DFT results

amorphous HfO2 on an amorphous SiO2 substrate, Hf atom (bonded to 6 O at 2.06 to 2.29 Å; 0.0 Å from the defect's centre; 2.0 Å into the amorphous HfO2 from the interface) at a regular Hf atom (as a self-trapping site) (charge -1; spin moment 1 μB; 2.0 Å into the amorphous HfO2 from the interface) in a stack / r²SCAN ΔSCF on HSE06 geometries (remark: atoms' shifts narrowly missed their lab check; one small model of the interface; the mean of any spin-split line; includes a wider rearrangement of the stack; the frozen core made Hf's shifts 21% too large in test molecules) / EB(Hf 4f, with defect) − EB(Hf 4f, same atom without defect) -1.12 eV
TiN(001)/m-HfO2(010)/TiN(001) (+3.7 O/nm²), Hf atom (bonded to 6 O at 1.98 to 2.29 Å; bonded to the added O; 3.0 Å into the monoclinic HfO2(010) from the electrode's outer plane) at interstitial O (2.0 Å into the monoclinic HfO2(010) from the electrode's outer plane) in a stack / LAK ΔSCF on r²SCAN geometries (remark: atoms' shifts narrowly missed their lab check; one small model of the interface; includes a wider rearrangement of the stack; a final state screened by an electron from the metal, up to 1 eV under the poorly screened one; the frozen core made Hf's shifts 21% too large in test molecules) / EB(Hf 4f, with defect) − EB(Hf 4f, same atom without defect) -0.55 eV
monoclinic HfO2 (P21/c, No. 14), interstitial H neighboring Zr at the Hf position, charge +1, atom: Hf with 7 O at 2.07 to 2.18 Å and 1 H at 2.35 Å, 2.4 Å from the defect / HSE06 ΔSCF on r²SCAN geometries (remark: such values missed their lab check, which had only other elements; the frozen core may make Hf's shifts 10 to 20% too large) / Hf 4f XPS chemical shift relative to the defect-free host 0.37 eV
amorphous HfO2 on an amorphous Al2O3 substrate, Hf atom (bonded to 1 H at 1.98 Å and 6 O at 2.03 to 2.30 Å; bonded to the added H; 5.7 Å into the amorphous HfO2 from the interface) at interstitial H (charge -1; 4.2 Å into the amorphous HfO2 from the interface) in a stack / r²SCAN ΔSCF on HSE06 geometries (remark: atoms' shifts narrowly missed their lab check; one small model of the interface; includes a wider rearrangement of the stack; the frozen core made Hf's shifts 21% too large in test molecules) / EB(Hf 4f, with defect) − EB(Hf 4f, same atom without defect) -0.23 eV
orthorhombic Hf0.5Zr0.5O2(100) film on an amorphous SiO2 substrate, Hf atom (bonded to 6 O at 1.93 to 2.31 Å; 2.0 Å from the defect's centre; 1.4 Å into the orthorhombic Hf0.5Zr0.5O2 from the interface) at an O vacancy (charge 0; 1.8 Å into the orthorhombic Hf0.5Zr0.5O2 from the interface) in a stack / r²SCAN ΔSCF on HSE06 geometries (remark: atoms' shifts narrowly missed their lab check; one small model of the interface; the alloy is an ordered stand-in; the frozen core made Hf's shifts 21% too large in test molecules) / EB(Hf 4f, with defect) − EB(Hf 4f, same atom without defect) -0.63 eV
ordered Hf0.5Zr0.5O2 (Pc, No. 7), N at the O position, polar orthorhombic phase, Hf and Zr in alternate (001) planes, charge +1, on the O site with 2 Hf at 2.04 to 2.13 Å and 1 Zr at 2.17 Å, atom: Hf with 6 O at 2.03 to 2.18 Å and 1 N at 2.20 Å, 2.2 Å from the defect / HSE06 ΔSCF on r²SCAN geometries (remark: such values missed their lab check, which had only other elements; the frozen core may make Hf's shifts 10 to 20% too large) / Hf 4f XPS chemical shift relative to the defect-free host -0.15 eV